Calculated properties

1. Y2ZnGe2 (P4/mbm): PBEsol, Reuss's bound at 300 K Reuss-averaged bulk modulus at 300 K (PBEsol) 79.1 GPa
2. IrSbS (No. 29): r²SCAN formation enthalpy -0.58 eV per atom
3. NbNi₂BO₆ (No. 62): HSE06 calculated smallest direct gap 4.39 eV
4. palladium diarsenide (PdAs₂) (No. 58): r²SCAN net magnetization 0.00 μB per atom